Calculated properties

r2SCAN+U and HSE06 run on Ni₃(BO₃)₂ kotoite finished: highest longitudinal-optic (LO) polar mode frequency = 1405 cm^-1
HSE06 hybrid DFT run on GaAl₃Sb₄ [P4̄3m] finished: electronic contribution to the dielectric constant = 10.8, refractive index (RI) = 3.28, birefringence magnitude = 0.000, sub-bandgap reflectance = 0.284, clamped-ion polarisability = 42.4 Å³ per formula unit
r2SCAN meta-GGA run on Cs₃Rh₂F₉ [P6₃/mmc] (remark: without LO-TO splitting) finished: maximum zone-center phonon frequency (no LO-TO splitting) = 596 cm^-1
r2SCAN+SOC run on SrBiO₂Cl [Cmcm], conduction electrons finished: absolute Seebeck coefficient S(T = 600 K) at doping level N = 1e+18 cm⁻³ = -702 μV K⁻¹, absolute Seebeck coefficient S(T = 600 K) at doping level N = 1e+19 cm⁻³ = -504 μV K⁻¹, absolute Seebeck coefficient S(T = 600 K) at doping level N = 1e+20 cm⁻³ = -307 μV K⁻¹, absolute Seebeck coefficient S(T = 600 K) at doping level N = 1e+21 cm⁻³ = -115 μV K⁻¹
r2SCAN meta-GGA run on Ag₂WS₄ [P4̄2m] (remark: signs depend on the cell's orientation) finished: second-order nonlinear coefficient d14 = 4.69 pm/V
r2SCAN+rVV10 run on Sr₂ZnAsP [Cmc2₁] finished: first moment of the normalized strontium partial phonon density of states = 121 cm^-1, first moment of the normalized zinc partial phonon density of states = 124 cm^-1, first moment of the normalized arsenic partial phonon density of states = 142 cm^-1, first moment of the normalized phosphorus partial phonon density of states = 236 cm^-1
r2SCAN+SOC run on ZnHfN₂ [I4̄2d], conduction electrons finished: maximum PF/τ at room temperature = 3.3 ×10¹⁰ W/(m K² s), maximum PF/τ at 600 K = 12 ×10¹⁰ W/(m K² s), maximum PF/τ at 900 K = 24 ×10¹⁰ W/(m K² s)
r2SCAN meta-GGA run on In2Si2O7 [Fd-3m] finished: √⟨u²⟩ per Cartesian component for In at 298 K = 0.080 angstrom, √⟨u²⟩ per Cartesian component for Si at 298 K = 0.054 angstrom, √⟨u²⟩ per Cartesian component for O at 298 K = 0.065 angstrom